rutile modification of TiO2, (100) film strained 25% of the way to the lattice of MoO2, space group Pnnm; r²SCAN+rVV10 (remark: not checked against measurements); mean distance between titanium and its coordinating neighbours: 1.950 angstrom; minimum first-shell bond length R_min of Ti: 1.935 angstrom; effective number of neighbours coordinating titanium: 6; max. Ti displacement from ideal site: 0.00 angstrom; max. O displacement from ideal site: 0.03 angstrom
Al3Sc (Pm-3m), Ta on Al's site at the antiphase boundary on (111), with a shift of 1/2[1-10], relative to its site in the bulk; RPBE on rescaled r²SCAN geometries (VASP) (remark: not checked against measurements); E_seg (1.1 Å from the fault midplane, coordinated by 8 Al + 4 Sc): -0.155 eV; E_seg (1.1 Å from the fault midplane, coordinated by 9 Al + 3 Sc): -1.210 eV
CH3NHCH adsorbed on Ir(111); rev-vdW-DF2; adsorbate net charge from Bader charge analysis: -0.07 e; adsorbate-induced work function change, one adsorbate per 1.03 nm²: -1.05 eV; highest harmonic vibrational frequency of the adsorbate: 3304 cm-1
Rh (single atom) / free-standing 1L h-BN with tetravacancy (1 B + 3 adjacent atoms missing); HSE06+rVV10 on r²SCAN+rVV10 geometries (remark: the same calculation in r2SCAN+rVV10 missed its lab check); −ΔE_ads at the most stable site, relative to the free atom: 4.39 eV; most favourable site energy, adatom on the perfect sheet taken as zero: -3.44 eV
gaseous ZrF4(OH2), name: aquatetrafluorozirconium; binary-encounter-Bethe (BEB) theory on Hartree-Fock orbitals with an ωB97M-V threshold (remark: not checked against measurements; its ionization threshold is unsure; Hartree-Fock's electronic state may differ from DFT's); total electron-impact ionization cross section at 15 eV: 0.0433 Å²; total electron-impact ionization cross section at 20 eV: 0.879 Å²; total electron-impact ionization cross section at 30 eV: 3.63 Å²; total electron-impact ionization cross section at 50 eV: 6.73 Å²; total electron-impact ionization cross section at 70 eV: 8.20 Å²; total electron-impact ionization cross section at 100 eV: 8.97 Å²
vacant O site with 2 N occupying 2 adjacent O sites, near the amorphous HfO2/amorphous In3GaZn2O8 interface, 0.5 Å from interface 1 on the amorphous In3GaZn2O8 side; DFT (r2SCAN) (remark: one site in one model; the glass itself may hold the carrier; the defect moves or rebonds away from this site; a nearby site is lower; a lower state of another sort isn't counted; the same calculation in HSE06 missed its lab check); (+4/0) charge transition level above the VBM of amorphous In3GaZn2O8: 1.01 eV
wurtzite ZnO with 8.33% Cd on the cation sublattice, unstressed, one Zn44Cd4O48 SQS, uniform polarity inversion across the flat-layer hexagonal state; DFT (LDA) (remark: not checked against measurements); polarization switching barrier: 119.8 meV per formula unit; reaction energy of polarization switching, E_final − E_initial, without dopant rearrangement: 0.0 meV per formula unit; switched charge density along c divided by two (P_s): 86.2 μC/cm2
scandium and tantalum co-doped Hf0.5Zr0.5O2, monoclinic P21/c polymorph, 12.5% and 12.5% of cation sites respectively, cell and ions relaxed to zero stress, single Hf12Zr12Sc4Ta4O64 SQS cell; r²SCAN+rVV10; effective number of nearest neighbors of Sc: 6.4; average bond length l_av of Sc: 2.140 angstrom; effective number of nearest neighbors of Hf: 6.7; average bond length l_av of Hf: 2.125 angstrom; effective number of nearest neighbors of Zr: 6.7; average bond length l_av of Zr: 2.135 angstrom
Ta_6 on Si(111) terminated with 1 ML CH3, counted as one CH3 per top Si atom, lowest-energy non-flat-lying structure; r²SCAN+rVV10; min. d(Ta–Ta), intracluster: 2.52 angstrom; shortest interatomic distance to H in the surface: 2.19 angstrom; Bader net charge on the supported cluster (positive = electron-deficient): 0.32 e; net spin magnetisation of the cluster by Hirshfeld partitioning: 1.8 Bohr magnetons; adhesion energy relative to the free cluster frozen in its supported geometry (positive = bound): 1.13 eV
V_O near the SiO2/4H-SiC interface, polar (0001) and (000-1) faces, 3.1 Å into a-SiO2 from interface 1, SiO2/4H-SiC(0001) (Si face), 2 Si neighbors; hybrid DFT (HSE06) (remark: one site in one model; a metastable level; this method missed its lab check); (+1/0) charge transition level above the VBM of amorphous SiO2: 2.41 eV; trap level (+1/0) below E_C of a-SiO2: 5.07 eV
Y_Al at the 180° domain wall parallel to (21-30) in hexagonal wurtzite AlN, IDB* wall with one kink per 2.5 unit cells, moving by kink propagation, q = 0, wall area per defect 82 Å²; HSE06 on r²SCAN+rVV10 geometries (remark: not checked against measurements); E_b (wall step through the defect, easier direction): 0.791 eV; activation energy of the single wall step that crosses the defect, taken in the harder direction: 0.823 eV; overall energy barrier for the domain wall to pass the defect, easier direction: 1.167 eV; overall energy barrier for the domain wall to pass the defect, harder direction: 1.191 eV; pristine-wall migration barrier for the same area of wall: 1.011 eV
pseudomorphic W on Ir(100); r²SCAN+rVV10; ε_∥ vs. own bcc (100) (+ tensile, − compressive): -14.3 %; biaxial strain ε vs. fcc (100) at equal volume per atom (tensile > 0): -3.7 %
gas-phase dissociation Sb2 → Sb + Sb, parent molecule: diantimony; ωB97M-V//ωB97X-D3(BJ) (remark: not checked against measurements); bond dissociation energy (BDE) at 0 K: 2.52 eV
reaction Mo(N(CH3)2)3(NH)* + H* → Mo(N(CH3)2)2(NH)* + HN(CH3)2* on Mo/N-terminated β-Mo2N(001); RPBE//rev-vdW-DF2 (remark: this method puts whole depositions too far uphill); reaction energy at infinite separation of the adsorbed species: 0.12 eV
bare Ru(0001), HfI4 adsorbed on a full inhibitor layer of butanethiol (bound by BuSH → C4H9S* + ½ H2; 5.7 per nm²), 1.57 nm² cell; rev-vdW-DF2//r²SCAN+rVV10 (remark: not checked against measurements); molecular adsorption energy (negative if bound): -0.40 eV
4H-silicon carbide (P63mc), oxygen-phosphorus pair (O(i)–P(Si)), 4H polytype, charge +1, C1 symmetry, local vibrational mode: the highest of 3 found about its light atoms, an asymmetric C-O-Si stretch; DFT (r2SCAN) (remark: the defect has a further local mode, which wasn't calculated); mode kinetic energy fraction on the defect O: 0.59; fractional contribution to the mode kinetic energy from a C neighbour 1.40 Å away from the O of the defect: 0.35; fractional contribution to the mode kinetic energy from a Si neighbour 1.61 Å away from the O of the defect: 0.04; tilt of the defect O atom's oscillation direction away from the c-axis: 10 deg
an isolated pair of neutral C and Br atoms, lowest electronic state found, relative to the separate atoms; scalar-relativistic Hartree-Fock (remark: not checked against measurements); interaction energy at a separation of 0.9 Å: 66.49 eV; interaction energy at a separation of 1 Å: 39.99 eV; interaction energy at a separation of 1.1 Å: 23.19 eV; interaction energy at a separation of 1.2 Å: 12.76 eV; interaction energy at a separation of 1.3 Å: 6.396 eV; interaction energy at a separation of 1.4 Å: 2.592 eV
the reaction Al(C2H5)2F* → Al(C2H5)F* + C2H5* on Al/Rh-terminated RhAl(110); r²SCAN+rVV10//rev-vdW-DF2 (remark: this method puts whole depositions too far uphill); reaction energy at infinite separation of the adsorbed species: 0.00 eV
non-crystalline Ga-Zn oxide of metal composition Ga:Zn = 1:1, O atom (neighbours Ga at 1.85 Å (which has 4 O), Zn at 1.94 Å (3 O), Zn at 2.02 Å (4 O), Zn at 2.09 Å (3 O); 2.77 Å from the defect) at an O vacancy (charge +1; the missing O was bonded to 4 Zn; nearest metals Zn at 1.9 Å, Zn at 1.9 Å, Zn at 2.1 Å, Zn at 2.8 Å and Ga at 3.3 Å); DFT (r2SCAN) (remark: a learned potential made the glass; this form is never the stable one in HSE06); s-orbital spin population in the atom's PAW sphere: 0.008 electrons; p-orbital spin population in the atom's PAW sphere: 0.059 electrons
H transfer from H2O* to Me-amd* to form HMe-amd* and OH* on Rh(111), HMe-amd: N,N'-dimethylacetamidine, Me-amd: N,N'-dimethylacetamidinate; optB88-vdW//rev-vdW-DF2 (remark: not checked against measurements); reaction energy at infinite separation of the adsorbed species: 0.08 eV
anatase TiO2 (001), hydroxylated with 4.7 terminal OH per nm², at a HF coverage of 1.6 per nm², cell area 1.28 nm²; RPBE//r²SCAN+rVV10 (remark: a rebuilt layer, which a real surface needn't reach); vacuum level shift relative to the unmodified surface, referenced to the electrostatic potential deep in the slab: -0.32 eV
gas-phase ion-pair formation e⁻ + NiCl2(NMe3) → NiCl2⁻ + NMe3⁺ + e⁻; r²SCAN-D4//ωB97X-D3(BJ) (remark: not checked against measurements); thermodynamic threshold energy at 0 K: 6.19 eV
amorphous 2:1:1 indium-gallium-zinc oxide, O atom (bonded to 3 Ga; 3.35 Å from the defect) at an O vacancy (charge 0; the missing O was bonded to 2 In, 1 Ga and 1 Zn; nearest metals Ga at 1.7 Å, In at 2.0 Å, In at 2.2 Å, Zn at 2.2 Å and Zn at 3.1 Å); LAK on r²SCAN geometries (remark: such values missed their lab check; a learned potential made the glass; it may ionize in a larger cell); ¹⁷O quadrupole coupling C_Q (eQV_zz/h): 4.12 MHz
GaAs (gallium arsenide) (F-43m), substitutional Sn on the As sublattice at an anti-phase boundary on (110), after in-plane sliding from the ideal configuration, defect charge -1, with respect to the same defect in the bulk; PBEsol on rescaled r²SCAN geometries (VASP) (remark: not checked against measurements; the reference site may not be converged); E_seg (1.1 Å from the fault midplane, coordinated by 1 As + 3 Ga): -0.458 eV; E_site at d = 3.0 Å from the fault center (next to 4 Ga): 0.075 eV
pristine RuAl(110), surface Al atom (bonded to 6 Ru and 3 Al, and to Cl of the adsorbate; level with the adsorbate-free surface's top heavy atom; one of 3 alike) beside reacted SiMeCl3 (split into CH3Si (on Al and Ru) and 3 × Cl (on Al and Ru)), θ = 1.00 nm⁻²; RPBE ΔSCF on r²SCAN+rVV10 geometries (remark: its lab check passed, but had no case like this; other products may be lower); Al 2p3/2 core-level shift with respect to the substrate line: 0.60 eV
a-HfO2/a-InGaZnO4 interface with a nearby oxygen vacancy, 2.4 Å into the amorphous InGaZnO4 from interface 1, total charge +2, reaction: H in the O vacancy + H on a nearby anion → the vacancy + H2; hybrid DFT (HSE06) (remark: one path at one site in one model; not checked against measurements); ΔE‡ (forward): 1.00 eV; reverse reaction barrier: 0.57 eV; E_FS − E_IS: 0.43 eV
tetragonal P42/nmc ZrO2 with Sc and Mo substituting 6.25% and 3.12% of the cations, respectively, cell and ions relaxed to zero stress, single Zr29Sc2MoO64 SQS cell; DFT (LDA) (remark: the same calculation in r2SCAN+rVV10 missed its lab check); average low-frequency dielectric constant at constant strain: 37.7; smallest principal component of the clamped static dielectric tensor: 22.5; intermediate principal static dielectric constant (strain-clamped): 44.6; maximum principal value of the clamped static dielectric tensor (constant strain): 46.0
clean germanium (100) surface with p(2×2) ordering of buckled dimers, reaction AsH3 → AsH2* + H*, supercell area of 1.28 nm²; r²SCAN+rVV10; d_TS(As–Ge) of the bond formed in the reaction: 2.46 angstrom; d_TS(H–Ge) of the bond formed in the reaction: 1.89 angstrom; As–H separation at the saddle point for the bond that breaks: 1.79 angstrom; lower bound for the imaginary normal-mode frequency of the first-order saddle point: 792 cm-1; zero-point energy difference between the transition state and the separated reactants: -0.05 eV
gas-phase reaction [Hf(SMe)4]2 → 2 Hf(SMe)4; PBE0-D3(BJ) (remark: not checked against measurements); dissociation enthalpy at 298 K: 187.5 kJ/mol; ΔS_rxn at 298 K and 1 bar: 244 J/(mol K)
InGaZnO4:Ti (R3m) at a doping concentration of 4.9×10²⁰ cm⁻³ (4% of Ga replaced), crystalline, Ga and Zn in distinct layers, ordered neutral dopants, lattice constants fixed at pristine r2SCAN values, SOC neglected; LAK on r²SCAN geometries (remark: the same calculation in HSE06 missed its lab check); ΔE_BM (pristine host, rigid-band model, equal electron density): 0.766 eV; rigid-band electron optical effective mass of the undoped host at equal carrier density: 0.359 m_e; unscreened plasma energy of the undoped host in the rigid-band approximation at the same electron concentration: 1.37 eV
amorphous In-Ga oxide (In:Ga = 1:1), O atom (neighbours Ga at 1.93 Å (which has 5 O), In at 2.18 Å (6 O), In at 2.19 Å (7 O), In at 2.36 Å (6 O); 2.48 Å from the defect) at interstitial H (charge -1; as H on metal; nearest metals Ga at 1.7 Å, In at 2.0 Å, Ga at 2.7 Å, In at 3.3 Å and In at 3.3 Å); DFT (r2SCAN) (remark: such values missed their lab check; a learned potential made the glass; usually not the lowest form at this charge; the sign means little, as η is near 1); ¹⁷O quadrupole coupling C_Q (eQV_zz/h): -1.66 MHz; quadrupolar asymmetry parameter η_Q: 0.90
neutral Re atom interacting with a neutral Pt atom in vacuum, lowest electronic state found, relative to the separated-atom limit; scalar-relativistic Hartree-Fock (remark: not checked against measurements); interaction energy at a separation of 0.45 Å: 7692.2 eV; interaction energy at a separation of 0.5 Å: 5388.7 eV; interaction energy at a separation of 0.6 Å: 2734.8 eV; interaction energy at a separation of 0.7 Å: 1502.7 eV; interaction energy at a separation of 0.8 Å: 862.0 eV; interaction energy at a separation of 0.9 Å: 508.8 eV